Computed values

We ran r2SCAN on lutetium indium tantalum oxide (LuInTa₂O₈) (P2, monoclinic) (+3% biaxial strain in the (001) plane) and found that its half-trace of the in-plane stress tensor (compression negative) is 7.852 GPa.
We ran PBEsol on the Au-Cu compound Au₃Cu₄ (Imm2, orthorhombic) (-2% biaxial strain in the (001) plane) (remark: doubtful) and found that its half-trace of the in-plane stress tensor (compression negative) is -2.682 GPa.
When 3R-CuInO₂ (+1.6% biaxial strain in the (11-20) plane) is calculated with PBEsol+D3(BJ) (remark: doubtful), the half-trace of the in-plane stress tensor (compression negative) is 4.337 GPa.
When hafnium tungsten oxide (Hf₃WO₈) (Cmmm, orthorhombic) (-1.5% biaxial strain in the (001) plane, other dimensions held) is calculated with PBE, the half-trace of the in-plane stress tensor (compression negative) is -7.622 GPa.